{"compound": "PdIrCo2Si4", "space_group": "Pm", "system": "2 + 2 superlattice", "method": "DFT-PBE", "energy of formation [eV per atom]": -0.58}
{"compound": "AgCu₂Au", "space_group": "P3m1, trigonal", "method": "PBE+D3(BJ)+SOC", "remark": "doubtful: it includes the strain energy of another functional's geometry", "energy of formation [eV per atom]": 0.08}
{"compound": "BaSrCd₄As₄", "space_group": "P3̄m1, trigonal", "system": "1:1 superlattice", "method": "DFT-r2SCAN", "energy of formation [eV per atom]": -0.79}
{"compound": "Al2LaSbO6", "space_group": "P4/mmm", "system": "1 + 1 superlattice", "method": "DFT-r2SCAN", "energy of formation [eV per atom]": -2.80}
{"compound": "TaVC₂", "space_group": "P6̄m2, hexagonal", "method": "AM05", "remark": "doubtful: it includes the strain energy of another functional's geometry", "energy of formation [eV per atom]": -0.14}
{"compound": "SnSe2", "system": "sheet", "method": "rev-vdW-DF2", "remark": "doubtful: it includes the strain energy of another functional's geometry", "energy of formation [eV per atom]": -0.26}
{"compound": "Cs₂CdPbBr₃Cl₃", "space_group": "R3̄m, rhombohedral", "system": "2:2 superlattice", "method": "DFT-PBE", "remark": "doubtful: it includes the strain energy of another functional's geometry", "energy of formation [eV per atom]": -1.56}
{"compound": "InI", "space_group": "Cmcm, orthorhombic", "method": "DFT (LDA)", "remark": "doubtful: it includes the strain energy of another functional's geometry", "energy of formation [eV per atom]": -0.69, "measured": "formation enthalpy -116 kJ/mol (orthorhombic)"}